compound	case	method	remark	result
CH3 adsorbed on Si-terminated CoSi2(111) precovered with 5.4 CH3 per nm²	1.12 nm² cell	rev-vdW-DF2	the surface itself rearranges; the layer rearranges into a lower form than its reference	net atoms-in-molecules (AIM) charge of the adsorbate -0.64 e; ΔΦ (after minus before adsorption) -0.04 eV; highest adsorbate normal-mode frequency (harmonic approximation) 3032 1/cm
CH3CNC(CH)CH2 adsorbed on Al/Cu-terminated θ-CuAl2(101)	-	rev-vdW-DF2	-	net atoms-in-molecules (AIM) charge of the adsorbate -2.34 e; work function shift on adsorption at 1 adsorbate per 1.41 nm² -0.43 eV; highest adsorbate normal-mode frequency (harmonic approximation) 3034 1/cm
GaEt3 adsorbed on θ-TaN(0001), with a full layer of NH in the places of the next N	coverage 1.12 per nm², intact	r2SCAN+rVV10	an idealized termination	net QTAIM charge of the adsorbate -0.02 e; change in surface work function due to the adsorbate 0.12 eV
H adatom on CO-precovered, Si-terminated NiSi₂(111) (7.8 CO per nm²)	1.15 nm² cell	rev-vdW-DF2	the layer has a lower arrangement that the search missed; the layer is metastable	net atoms-in-molecules (AIM) charge of the adsorbate -0.58 e; ΔΦ (after minus before adsorption) 0.05 eV; highest adsorbate normal-mode frequency (harmonic approximation) 2052 1/cm
Ru(PF₃) adsorbed on Ru/Si-terminated CsCl-type RuSi(110) precovered with 6.2 P per nm²	0.97 nm² cell	rev-vdW-DF2	-	net atoms-in-molecules (AIM) charge of the adsorbate -0.35 e; ΔΦ (after minus before adsorption) 0.11 eV; highest adsorbate normal-mode frequency (harmonic approximation) 824 1/cm
adsorbed methanol (MeOH) on the bare (110) facet of GaSb	coverage 0.63 per nm², intact	r2SCAN+rVV10	-	net QTAIM charge of the adsorbate 0.00 e; E_vac(after adsorption) − E_vac(before adsorption) -0.41 eV
AsH3 adsorbed on fluorinated anatase TiO2(101), with 5.2 terminal F and 5.2 bridging F per nm²	coverage 0.86 per nm², intact	r2SCAN+rVV10	-	net QTAIM charge of the adsorbate 0.04 e; E_vac(after adsorption) − E_vac(before adsorption) -0.12 eV
SiH2(NHtBu)2 adsorbed on bare Ti(0001)	coverage 0.64 per nm², intact	r2SCAN+rVV10	the slab's magnetism is unchecked; the slab's magnetism is probably much exaggerated; at best metastable, as a reacted form is lower in r2SCAN+rVV10; some Bader basins are ill defined	net QTAIM charge of the adsorbate -1.41 e
Pt(MeCp)Me3 adsorbed on hydroxylated β-Ga2O3(010), with 5.8 terminal OH and 5.8 bridging OH per nm²	coverage 0.73 per nm², intact	r2SCAN+rVV10	-	net QTAIM charge of the adsorbate 0.03 e; E_vac(after adsorption) − E_vac(before adsorption) -0.06 eV
Al(CH3)2Cl2 adsorbed on Al/Ru-terminated RuAl(110)	-	rev-vdW-DF2	a bond is so stretched that an adsorbate may be little more than its pieces; some starts fell apart, so it may be short-lived	net atoms-in-molecules (AIM) charge of the adsorbate -0.53 e; work function shift on adsorption at 1 adsorbate per 1.01 nm² -0.08 eV; highest adsorbate normal-mode frequency (harmonic approximation) 3019 1/cm
RhCl₂(ads) on Rh(100)	-	rev-vdW-DF2	-	net atoms-in-molecules (AIM) charge of the adsorbate -0.53 e; work function shift on adsorption at 1 adsorbate per 1.16 nm² -0.28 eV; highest adsorbate normal-mode frequency (harmonic approximation) 273 1/cm
(CH₃)₂NNH₂ adsorbed on the Ir(111) surface precovered with 7.8 × 10^14 Cl atoms/cm²	1.03 nm² cell	rev-vdW-DF2	the search may have missed a lower arrangement of the layer	net atoms-in-molecules (AIM) charge of the adsorbate 0.40 e; ΔΦ (after minus before adsorption) -0.84 eV; highest adsorbate normal-mode frequency (harmonic approximation) 3213 1/cm
Ni(CH3NC(CH3)NCH2)(Me-amd) adsorbed on Al-terminated Ni2Al3(10-11)	Me-amd: N,N'-dimethylacetamidinate	rev-vdW-DF2	-	net atoms-in-molecules (AIM) charge of the adsorbate -4.76 e; work function shift on adsorption at 1 adsorbate per 1.93 nm² -0.44 eV; highest adsorbate normal-mode frequency (harmonic approximation) 3054 1/cm
IrCl(CO)₃ adsorbed on the Al/Ir-terminated (110) surface of IrAl precovered with Al at 3.9 nm⁻²	1.02 nm² cell	rev-vdW-DF2	an adsorbed state may be short-lived; it may split as it lands	net atoms-in-molecules (AIM) charge of the adsorbate -1.39 e; ΔΦ (after minus before adsorption) 0.02 eV; highest adsorbate normal-mode frequency (harmonic approximation) 2038 1/cm
Ru(dmbd)(CO)3 adsorbed on Ru(10-15) precovered with 5.9 O per nm²	1.69 nm² cell, dmbd: 2,3-dimethylbutadiene	rev-vdW-DF2	the search may have missed a lower arrangement of the layer	net atoms-in-molecules (AIM) charge of the adsorbate -0.96 e; ΔΦ (after minus before adsorption) -0.84 eV; highest adsorbate normal-mode frequency (harmonic approximation) 3109 1/cm
CH₃ adsorbed on the Mo(321) surface precovered with 1.2 × 10^14 C₆H₆/cm²	1.67 nm² cell	rev-vdW-DF2	-	net atoms-in-molecules (AIM) charge of the adsorbate -0.49 e; ΔΦ (after minus before adsorption) -0.06 eV; highest adsorbate normal-mode frequency (harmonic approximation) 2966 1/cm